hafnium in place of an tantalum atom in amorphous Ir45Ta55, average over sites; r²SCAN (remark: not checked against measurements; a learned potential made the glass; only 2 sites gave a value); substitutional defect formation energy (bulk Hf and bulk Ta reservoirs): 0.16 eV
the first intermediate in the aqueous cleavage of the Si-N bond of Si(NH2)(OH)2-NHSiH3 (a cluster model of silicon nitride) by F⁻ with NH4⁺, 3 further explicit waters, etchant at 1 mol/L, its parts already together, associative path; at this point: adduct; ωB97M-V/SMD//B3LYP-D4; Si-N Wiberg bond order (bond to the leaving group): 0.74; charge of the central Si in Knizia's intrinsic atomic orbital scheme: 1.82 e; IAO partial charge of the leaving nitrogen atom: -1.18 e; bond order (Wiberg) of the new Si–F linkage: 0.43
the aqueous cleavage of the Mo-O bond of MoO2(OH)-OMoO2OH (a cluster model of MoO3) by acid hydrolysis with H3O⁺, 3 further explicit waters, etchant at 1 mol/L, hydrolysis; ωB97M-V/C-PCM//B3LYP-D4 (remark: this method missed its lab check; includes the metal's uptake of water; the metal may hold too few waters; forms with a further bridge, which can be much lower, were left out); reactant-complex free energy at 25 °C, referenced to the free reactants: 8.3 kJ mol⁻¹; ΔG(separated reactants → TS) at 25 °C for Mo–O rupture: 34.8 kJ mol⁻¹; relative free energy of the product complex (PC) at 25 °C, with the sum of the isolated reactants set to zero: 23.3 kJ mol⁻¹
β-Si3N4(0001) surface terminated with 6.0 NH2 and 6.0 NH per nm², band of the C-O stretch of CO bonded to Ru (the higher in wavenumber of 2 such; one mode per cell) at the reacting site after the step Ru(chd)(CO)3 → Ru(chd)(CO)2* + CO (chd = 1,3-cyclohexadiene), in-plane cell area of 1.5 nm²; rev-vdW-DF2 (remark: not checked against measurements; the product may have lower forms); surface-normal component of the infrared intensity per cell: 1.4 km/mol